First-principles data

We ran HSE on the (001) surface of CaIrO3 (Pnma) (7.9 Å film) (remark: doubtful: it includes the strain energy of another functional's geometry) and found that its surface formation energy is 1.6 J/m^2.
We ran r2SCAN+rVV10 on the (100) surface of NiSi (Pmmn) (8.8 Å film) (remark: doubtful: it includes the strain energy of another functional's geometry) and found that its surface formation energy is 1.9 J/m^2.
We ran MS0 on CuHfTi(110) surface (#129) (10.8 Å thick layer) (remark: doubtful: it includes the strain energy of another functional's geometry) and found that its surface formation energy is 2.1 J/m^2.
We ran HISS+SOC on the (11-20) surface of RaCa2As2 (P-3m1) (12.2 Å film) (remark: doubtful: it includes the strain energy of another functional's geometry) and found that its surface formation energy is 0.7 J/m^2.
We ran r2SCAN+SOC on BaIn2PtRh(100) surface (#129) (9.3 Å thick layer) (remark: doubtful: it includes the strain energy of another functional's geometry) and found that its surface formation energy is 0.9 J/m^2.
When La2Se3(0001) surface (#167) (6.5 Å thick layer) is calculated with GGA-PBEsol, the surface formation energy is 0.7 J/m^2.
When the (100) surface of TaWN (P4/nmm) (4.6 Å film) is calculated with HSE12s (remark: doubtful: it includes the strain energy of another functional's geometry), the surface formation energy is 3.7 J/m^2.
We ran r²SCAN on ordered InP0.5As0.5(110) surface (#29) (10.3 Å thick layer) and found that its surface formation energy is 0.7 J/m^2.
We ran HSE12 on InSTe(001) surface (#14) (13.2 Å thick layer) (remark: doubtful: it includes the strain energy of another functional's geometry) and found that its surface formation energy is 0.2 J/m^2.
We ran rev-vdW-DF2 on layered perovskite O4Sr2V(001) surface (18.9 Å thick layer) (remark: doubtful: it includes the strain energy of another functional's geometry) and found that its surface formation energy is 0.8 J/m^2.
When the (110) surface of V3S4 (C2/m) (12.2 Å film) is calculated with GGA-PBEsol (remark: not the ground state), the surface formation energy is 1.1 J/m^2.
We ran GGA-PBEsol on In3La3Pt2(10-10) surface (#189) (20.2 Å thick layer) and found that its surface formation energy is 1.2 J/m^2.
We ran HSE on the (11-20) surface of Mg2HgZnS4 (P3m1) (8.0 Å film) and found that its surface formation energy is 0.4 J/m^2.
We ran SevenNet-0 (machine-learned potential) on AuNaO2(100) surface (#63) (9.0 Å thick layer) and found that its surface formation energy is 0.2 J/m^2.
We ran r2SCAN+D3(BJ) on Al5N6Sc(10-10) surface (#157) (14.3 Å thick layer) and found that its surface formation energy is 2.7 J/m^2.
We ran HSE on Al2RhRu(110) surface (#225) (4.2 Å thick layer) (remark: doubtful: it includes the strain energy of another functional's geometry) and found that its surface formation energy is 2.6 J/m^2.
We ran PET-OMat-S (machine-learned potential) on InSe4Y5(001) surface (#87) (8.7 Å thick layer) and found that its surface formation energy is 0.4 J/m^2.
We ran r²SCAN on HfInPd2(110) surface (#123) (9.5 Å thick layer) and found that its surface formation energy is 1.2 J/m^2.
We ran rMS-RPBEl on LaSSeTl(11-20) surface (#160) (4.3 Å thick layer) (remark: doubtful: it includes the strain energy of another functional's geometry) and found that its surface formation energy is 0.3 J/m^2.
We ran HISS on Al4Ca(100) surface (#139) (10.7 Å thick layer) (remark: doubtful: it includes the strain energy of another functional's geometry) and found that its surface formation energy is 0.9 J/m^2.
We ran GGA-PBEsol on Ge2La2OY2(100) surface (#139) (11.3 Å thick layer) and found that its surface formation energy is 1.1 J/m^2.
We ran LDA on the (10-10) surface of InSbSe2 (R-3m) (7.2 Å film) (remark: doubtful: it includes the strain energy of another functional's geometry) and found that its surface formation energy is 0.4 J/m^2.
We ran PET-MAD-S 1.6 (machine-learned potential) on Cd3S3TeZn(010) surface (#8) (6.2 Å thick layer) and found that its surface formation energy is 0.3 J/m^2.
When ordered Sn0.2Ge0.8Te(010) surface (#8) (6.3 Å thick layer) is calculated with r2SCAN+rVV10 (remark: doubtful: it includes the strain energy of another functional's geometry), the surface formation energy is 0.5 J/m^2.